DFT results

indium gallium aluminum nitride InGaAl4N6 (space group Cm, no. 8), neutral copper interstitial (Cu_i), 36-atom cell by DFT-PBEsol → displacement d_max of the most displaced host atom 0.172 Å
intermetallic ZnAg3 (space group P63/mmc, no. 194), neutral carbon interstitial (C_i), 24-atom cell by DFT-r2SCAN → displacement d_max of the most displaced host atom 0.193 Å
Li (space group R-3m, no. 166), neutral lithium interstitial (Li_i), under +2% of biaxial strain in the (111) plane, 36-atom cell by DFT-PBEsol → displacement d_max of the most displaced host atom 0.937 Å
O8 Si1 Sn1 Zn4 (space group I-4, no. 82), neutral copper interstitial (Cu_i), 28-atom cell by DFT-PBEsol → displacement d_max of the most displaced host atom 1.377 Å
lanthanum titanium molybdenum nitride La2TiMoN4 (space group P-6m2, no. 187), neutral carbon interstitial (C_i), 32-atom cell by DFT-PBEsol → displacement d_max of the most displaced host atom 0.541 Å
Mg2TiGeO6 (space group R3), neutral Cu interstitial, 40-atom cell by DFT (LDA) → displacement d_max of the most displaced host atom 0.303 Å
ordered PbS0.5Se0.5 (space group R-3m, no. 166), neutral lead interstitial (Pb_i), 28-atom cell by DFT-r2SCAN → displacement d_max of the most displaced host atom 1.332 Å
H7 O1 Zr4 (space group P-43m, no. 215), neutral zirconium interstitial (Zr_i), 24-atom cell by DFT-PBE → displacement d_max of the most displaced host atom 0.959 Å
WFe2B3 (space group Amm2), neutral B vacancy (site 2 of 4), 36-atom cell by DFT-PBE → displacement d_max of the most displaced host atom 0.058 Å
monoclinic ZrO2 (space group P21/c), neutral O interstitial, 24-atom cell by DFT-PBEsol → displacement d_max of the most displaced host atom 0.685 Å
zinc sulfide ZnS (space group I-4m2, no. 119), neutral lithium interstitial (Li_i), under -1.5% of biaxial strain in the (001) plane, 32-atom cell by DFT-PBE → displacement d_max of the most displaced host atom 0.100 Å
zinc-blende GaP (space group F-43m, no. 216), neutral oxygen interstitial (O_i), 32-atom cell by DFT-PBEsol → displacement d_max of the most displaced host atom 0.466 Å
ordered inverse spinel Zn2TiO4, neutral hydrogen interstitial (H_i), 28-atom cell by DFT-r2SCAN → displacement d_max of the most displaced host atom 0.318 Å
TaSi2 (space group P3112), neutral H interstitial, 27-atom cell by DFT-PBE → displacement d_max of the most displaced host atom 0.143 Å
ordered WS1.5Se0.5 (space group P3m1, no. 156), neutral fluorine interstitial (F_i), 24-atom cell by PBE+D3(BJ) → displacement d_max of the most displaced host atom 0.961 Å
zirconium carbide ZrC (space group R3m, no. 160), neutral zirconium interstitial (Zr_i), 28-atom cell by rev-vdW-DF2 → displacement d_max of the most displaced host atom 1.947 Å
lanthanum yttrium tantalum oxide LaYTa2O8 (space group P2, no. 3), neutral vacant oxygen site (Va_O) (site 2 of 4), 24-atom cell by DFT-PBEsol → displacement d_max of the most displaced host atom 0.244 Å
bismuth telluride BiTe (space group P-3m1, no. 164), neutral carbon interstitial (C_i), 36-atom cell by PBE+D3(BJ) → displacement d_max of the most displaced host atom 0.677 Å
γ-TiCu, neutral vacant copper site (Va_Cu), 32-atom cell by DFT-PBE → displacement d_max of the most displaced host atom 0.072 Å
calcium fluoride CaF2 (space group Pnma, no. 62), neutral oxygen interstitial (O_i), 24-atom cell by DFT-PBEsol → displacement d_max of the most displaced host atom 0.807 Å
W2Mo2Se7Te (space group Cm), neutral F interstitial, 24-atom cell by r2SCAN+rVV10 → displacement d_max of the most displaced host atom 0.273 Å
gray selenium (Se), neutral selenium interstitial (Se_i), 27-atom cell by DFT-PBEsol → displacement d_max of the most displaced host atom 1.062 Å
PdAl2 (space group Fm-3m), neutral N interstitial, 48-atom cell by DFT-r2SCAN → displacement d_max of the most displaced host atom 0.512 Å
Hf2S (space group P63/mmc), neutral N interstitial, 24-atom cell by DFT-PBE → displacement d_max of the most displaced host atom 0.101 Å